DFT results

Compound & Symmetry & Theory & Formation energy per atom [eV/atom] \\
\hline
LaSn2Pb & P4/mmm & GGA-PBE & -0.5 \\